First-principles data

[LAK] GaFe (space group Pm-3m) (remark: doubtful: it relaxed to a cell whose proportions differ from the given one's by over 8%): magnetization M = 1.3 μB per atom
[GGA-PBEsol] FeTi2Si2 (space group P4/mbm), +0.5% biaxial strain in the (100) plane: magnetization M = 0.2 μB per atom
[HSE] Co2NiGa (space group P4/mmm, No. 123): magnetization M = 1.0 μB per atom
[r²SCAN] RuNiCoGa (space group F-43m, No. 216): magnetization M = 0.7 μB per atom
[PBEsol+U] MnZnSc4Se8 (space group F-43m, No. 216): magnetization M = 0.4 μB per atom
[MS-PBEl] Rb2IrCl2Br4 (space group I4/mmm, No. 139), at the lattice parameters of Cs2IrCl2Br4: magnetization M = 0.1 μB per atom
[r²SCAN] MgMnRu4Ga2 (space group P4/mmm), P4/mmm order with 33% unlike pairs: magnetization M = 0.2 μB per atom
[r²SCAN] Co2ScO6 (space group P-31m, No. 162), at the lattice parameters of Co2BiO6: magnetization M = 0.3 μB per atom
[r²SCAN] UHf2O6 (space group C2/m): magnetization M = 0.2 μB per atom
[GGA-PBEsol] NiGeO3 (space group R32, No. 155): magnetization M = 0.4 μB per atom
[HSE] Pd2CoNi4 (space group Imm2, No. 44), at the lattice parameters of Fe2CoNi4: magnetization M = 0.9 μB per atom
[LDA] Fe4PtPd (space group F-43m, No. 216), -1% strain applied along the [001] axis: magnetization M = 1.6 μB per atom
[GGA-PBEsol] Sc2MnAgC (space group P4/mmm), +0.75% shear strain between [001] and [110]: magnetization M = 0.0 μB per atom
[r2SCAN+rVV10] NbAlCo (space group P63/mmc), on the lattice of NbRuCo: magnetization M = 0.0 μB per atom
[GGA-PBEsol] TiCo6Si5 (space group Cmmm): magnetization M = 0.1 μB per atom
[MGGAC] HfPdFeGa (space group I-4m2), +2.4% shear strain between [001] and [110]: magnetization M = 0.0 μB per atom
[r²SCAN] Nb2Co7 (space group C2/m, No. 12), under biaxial strain of +0.8% in the (100) plane: magnetization M = 1.0 μB per atom
[LDA] Ta2Co6B (space group Fm-3m, No. 225), spin-polarized, FM (remark: doubtful: differences from other cells or methods may come from unequal k-meshes, smearings or other settings): magnetization M = 0.0 μB per atom
[GGA-PBEsol] MnTeS2 (space group R-3m, No. 166), under biaxial strain of +2% in the (0001) plane: magnetization M = 0.5 μB per atom
[LDA] FeIr4Zn2Sn (space group P4/mmm, No. 123): magnetization M = 0.5 μB per atom
[PBEsol+U+SOC] CaMnCl6 (space group R-3, No. 148): magnetization M = 0.4 μB per atom
[GGA-PBEsol] UPd2Sn2 (space group I4/mmm): magnetization M = 0.0 μB per atom
[GGA-PBEsol] RbGdSeS (space group P2/m, No. 10): magnetization M = 1.8 μB per atom
[GGA-PBEsol] Rh3NiGa2 (space group P-3m1, No. 164): magnetization M = 0.1 μB per atom
[HSE] K2LiTiCl6 (space group P-3m1, No. 164): magnetization M = 0.1 μB per atom
[LDA] ScCo2 (space group Fd-3m, No. 227), spin-polarized, FM: magnetization M = 0.0 μB per atom
[GGA-PBEsol] CoAg (space group P3m1, No. 156), at the lattice parameters of CoCu: magnetization M = 0.7 μB per atom
[LDA] TaCoSe5 (space group Cmcm), on the lattice of TaCoTe5: magnetization M = 0.2 μB per atom
[PBEsol+SOC] Rb3OsS4 (space group I4/mmm, No. 139): magnetization M = 0.1 μB per atom
[r²SCAN] Mn3Ni5 (space group Cmmm, No. 65), -1% strain applied along the [010] axis: magnetization M = 1.8 μB per atom
[LDA] MgVO3 (space group Cmcm, No. 63), under biaxial strain of +0.8% in the (100) plane: magnetization M = 0.2 μB per atom
[r²SCAN] Fe7Al (space group I4/mmm, No. 139): magnetization M = 2.2 μB per atom